DFT results

Formula & Space group & Method & Magnetic moment [μB per atom] \\
\hline
Ge$_{3}$Se$_{7}$ & No. 9 & r²SCAN & 0.0 \\
SnOS & Pca21 & r2SCAN+rVV10 & 0.0 \\
V$_{3}$(PO$_{4}$)$_{2}$ (vanadium(II) phosphate) & No. 12 & r²SCAN & 0.0 \\
Sn$_{2}$OS$_{3}$ & No. 11 & r2SCAN+rVV10 & 0.0 \\